Cl-passivated Si(111) (one Cl per top-layer Si), recoil ejection of Cl from the surface, kick 25° from the outward normal at a random open azimuth to the Cl atom, which has 1 Cl-Si bond to the surface and is outermost, 1.15 nm² cell at 0 K; r2SCAN molecular dynamics (remark: not checked against measurements); estimated outward kinetic energy Ek retained by the chlorine atom after ejection by a recoil of 5.496 eV 0.34 eV; estimated outward kinetic energy Ek retained by the chlorine atom after ejection by a recoil of 6.545 eV 1.29 eV